Computed values

cubic Br3CsIn [Fm-3m] by HSE06 -> calculated least direct gap 1.82 eV
trigonal Hf2PtS2Se4 [P-3m1] by HSE06 -> calculated least direct gap 1.78 eV